Calculated properties

crystal, symmetry, functional, X-ray absorption cross section at the first maximum of the fluorine K edge from the Bethe–Salpeter equation [Mb]
NF3, I-43m, the Bethe-Salpeter equation for an X-ray absorption spectrum (on r²SCAN's bands), 4.81